At the r²SCAN level, hexagonal In5Ga5Bi (space group No. 187) shows a plasma frequency of 6.05 eV, a rms Fermi velocity of 9.68 ×10⁵ m/s, a resistivity times mean free path of 14.1 ×10⁻¹⁶ Ω m², a lowest plasma frequency of 4.74 eV, a highest plasma frequency of 6.60 eV and a resistivity times mean free path along best axis of 12.4 ×10⁻¹⁶ Ω m². According to r²SCAN, orthorhombic CaPdIn4 (space group No. 51) has a plasma frequency of 4.36 eV, a rms Fermi velocity of 7.18 ×10⁵ m/s, a resistivity times mean free path of 20.0 ×10⁻¹⁶ Ω m², a lowest plasma frequency of 3.84 eV, a highest plasma frequency of 4.77 eV and a resistivity times mean free path along best axis of 18.0 ×10⁻¹⁶ Ω m². At the r²SCAN level, tetragonal Ti2Au3 (space group No. 129) shows a plasma frequency of 2.49 eV, a rms Fermi velocity of 3.09 ×10⁵ m/s, a resistivity times mean free path of 26.6 ×10⁻¹⁶ Ω m², a lowest plasma frequency of 1.01 eV, a highest plasma frequency of 2.97 eV and a resistivity times mean free path along best axis of 19.0 ×10⁻¹⁶ Ω m². At the r²SCAN level, orthorhombic Mg2Ir2Ge (space group No. 71) shows a plasma frequency of 5.53 eV, a rms Fermi velocity of 7.29 ×10⁵ m/s, a resistivity times mean free path of 12.5 ×10⁻¹⁶ Ω m², a lowest plasma frequency of 4.19 eV, a highest plasma frequency of 6.84 eV and a resistivity times mean free path along best axis of 8.97 ×10⁻¹⁶ Ω m². At the r²SCAN level, tetragonal FeRh12Pt3 (space group No. 123) shows a plasma frequency of 5.57 eV, a rms Fermi velocity of 3.52 ×10⁵ m/s, a resistivity times mean free path of 6.19 ×10⁻¹⁶ Ω m², a lowest plasma frequency of 4.71 eV, a highest plasma frequency of 5.95 eV and a resistivity times mean free path along best axis of 5.57 ×10⁻¹⁶ Ω m². At the r²SCAN level, rhombohedral Sc2Hf2Co3 (space group No. 166) shows a plasma frequency of 2.93 eV, a rms Fermi velocity of 3.31 ×10⁵ m/s, a resistivity times mean free path of 22.4 ×10⁻¹⁶ Ω m², a lowest plasma frequency of 1.31 eV, a highest plasma frequency of 3.47 eV and a resistivity times mean free path along best axis of 16.2 ×10⁻¹⁶ Ω m². According to r²SCAN, monoclinic Sc4AsPS2 (space group No. 10) has a plasma frequency of 4.71 eV, a rms Fermi velocity of 6.52 ×10⁵ m/s, a resistivity times mean free path of 15.1 ×10⁻¹⁶ Ω m², a lowest plasma frequency of 4.70 eV, a highest plasma frequency of 4.74 eV and a resistivity times mean free path along best axis of 14.8 ×10⁻¹⁶ Ω m². According to r²SCAN, tetragonal LiV4Ru5 (space group No. 123) has a plasma frequency of 4.14 eV, a rms Fermi velocity of 3.74 ×10⁵ m/s, a resistivity times mean free path of 12.6 ×10⁻¹⁶ Ω m², a lowest plasma frequency of 2.27 eV, a highest plasma frequency of 4.81 eV and a resistivity times mean free path along best axis of 9.25 ×10⁻¹⁶ Ω m². According to r²SCAN, tetragonal Zr4NiPd (space group No. 124) has a plasma frequency of 2.54 eV, a rms Fermi velocity of 2.14 ×10⁵ m/s, a resistivity times mean free path of 17.9 ×10⁻¹⁶ Ω m², a lowest plasma frequency of 2.52 eV, a highest plasma frequency of 2.59 eV and a resistivity times mean free path along best axis of 16.3 ×10⁻¹⁶ Ω m². According to r²SCAN, tetragonal CaCo4As2 (space group No. 136) has a plasma frequency of 3.04 eV, a rms Fermi velocity of 2.73 ×10⁵ m/s, a resistivity times mean free path of 17.3 ×10⁻¹⁶ Ω m², a lowest plasma frequency of 2.51 eV, a highest plasma frequency of 3.89 eV and a resistivity times mean free path along best axis of 12.5 ×10⁻¹⁶ Ω m². According to r²SCAN, monoclinic Ca3Ga4Al7 (space group No. 12) has a plasma frequency of 3.74 eV, a rms Fermi velocity of 6.63 ×10⁵ m/s, a resistivity times mean free path of 25.0 ×10⁻¹⁶ Ω m², a lowest plasma frequency of 3.20 eV, a highest plasma frequency of 4.36 eV and a resistivity times mean free path along best axis of 18.7 ×10⁻¹⁶ Ω m². According to r²SCAN, tetragonal Y2Cu4Ge3Si (space group No. 115) has a plasma frequency of 4.68 eV, a rms Fermi velocity of 6.46 ×10⁵ m/s, a resistivity times mean free path of 15.4 ×10⁻¹⁶ Ω m², a lowest plasma frequency of 4.31 eV, a highest plasma frequency of 4.86 eV and a resistivity times mean free path along best axis of 14.4 ×10⁻¹⁶ Ω m². At the r²SCAN level, cubic ordered YSe0.75S0.25 (space group No. 221) shows a plasma frequency of 6.31 eV, a rms Fermi velocity of 8.54 ×10⁵ m/s and a resistivity times mean free path of 11.1 ×10⁻¹⁶ Ω m². According to r²SCAN, hexagonal La2Pd2AsP (space group No. 187) has a plasma frequency of 1.40 eV, a rms Fermi velocity of 3.44 ×10⁵ m/s, a resistivity times mean free path of 98.3 ×10⁻¹⁶ Ω m², a lowest plasma frequency of 0.70 eV, a highest plasma frequency of 1.65 eV and a resistivity times mean free path along best axis of 74.8 ×10⁻¹⁶ Ω m². At the r2SCAN+rVV10 level, Ba8Pd3Au (space group R-3m) shows a plasma frequency of 2.22 eV, a rms Fermi velocity of 3.80 ×10⁵ m/s, a resistivity times mean free path of 40.6 ×10⁻¹⁶ Ω m², a lowest plasma frequency of 2.16 eV, a highest plasma frequency of 2.24 eV and a resistivity times mean free path along best axis of 39.8 ×10⁻¹⁶ Ω m². According to r²SCAN, triclinic Au8SnSb6 (space group No. 2) has a plasma frequency of 3.35 eV, a rms Fermi velocity of 5.83 ×10⁵ m/s, a resistivity times mean free path of 27.2 ×10⁻¹⁶ Ω m², a lowest plasma frequency of 2.97 eV, a highest plasma frequency of 3.95 eV and a resistivity times mean free path along best axis of 20.6 ×10⁻¹⁶ Ω m². According to r2SCAN+rVV10, Y2SeBr2 (space group R-3m) has a plasma frequency of 3.08 eV, a rms Fermi velocity of 5.07 ×10⁵ m/s, a resistivity times mean free path of 30.1 ×10⁻¹⁶ Ω m², a lowest plasma frequency of 0.26 eV, a highest plasma frequency of 3.76 eV and a resistivity times mean free path along best axis of 20.1 ×10⁻¹⁶ Ω m². At the r²SCAN level, rhombohedral BaSr2Mg2Ga2 (space group No. 166) shows a plasma frequency of 1.98 eV, a rms Fermi velocity of 3.27 ×10⁵ m/s, a resistivity times mean free path of 45.5 ×10⁻¹⁶ Ω m², a lowest plasma frequency of 1.73 eV, a highest plasma frequency of 2.10 eV and a resistivity times mean free path along best axis of 40.7 ×10⁻¹⁶ Ω m². At the r²SCAN level, tetragonal Rh3AgZn4 (space group No. 123) shows a plasma frequency of 5.38 eV, a rms Fermi velocity of 6.60 ×10⁵ m/s, a resistivity times mean free path of 12.2 ×10⁻¹⁶ Ω m², a lowest plasma frequency of 4.36 eV, a highest plasma frequency of 5.83 eV and a resistivity times mean free path along best axis of 10.0 ×10⁻¹⁶ Ω m². According to r²SCAN, hexagonal Zr3Ru3Ge2Si (space group No. 189) has a plasma frequency of 3.94 eV, a rms Fermi velocity of 4.80 ×10⁵ m/s, a resistivity times mean free path of 16.1 ×10⁻¹⁶ Ω m², a lowest plasma frequency of 1.87 eV, a highest plasma frequency of 6.28 eV and a resistivity times mean free path along best axis of 6.81 ×10⁻¹⁶ Ω m². At the r²SCAN level, Sc4CoNi2 (space group R-3m) shows a plasma frequency of 3.42 eV, a rms Fermi velocity of 4.01 ×10⁵ m/s, a resistivity times mean free path of 17.5 ×10⁻¹⁶ Ω m², a lowest plasma frequency of 3.28 eV, a highest plasma frequency of 3.49 eV and a resistivity times mean free path along best axis of 16.8 ×10⁻¹⁶ Ω m². According to r²SCAN, tetragonal Ti2FeNi (space group No. 123) has a plasma frequency of 5.20 eV, a rms Fermi velocity of 4.02 ×10⁵ m/s, a resistivity times mean free path of 7.84 ×10⁻¹⁶ Ω m², a lowest plasma frequency of 5.13 eV, a highest plasma frequency of 5.23 eV and a resistivity times mean free path along best axis of 7.60 ×10⁻¹⁶ Ω m². According to r²SCAN, rhombohedral Li4Y3US8 (space group No. 166) has a plasma frequency of 0.38 eV, a rms Fermi velocity of 1.71 ×10⁵ m/s, a resistivity times mean free path of 678 ×10⁻¹⁶ Ω m², a lowest plasma frequency of 0.28 eV, a highest plasma frequency of 0.42 eV and a resistivity times mean free path along best axis of 542 ×10⁻¹⁶ Ω m². At the r²SCAN level, tetragonal MnCo3Ga4 (space group No. 123) shows a plasma frequency of 4.08 eV, a rms Fermi velocity of 4.64 ×10⁵ m/s, a resistivity times mean free path of 14.5 ×10⁻¹⁶ Ω m², a lowest plasma frequency of 2.96 eV, a highest plasma frequency of 4.54 eV and a resistivity times mean free path along best axis of 11.6 ×10⁻¹⁶ Ω m².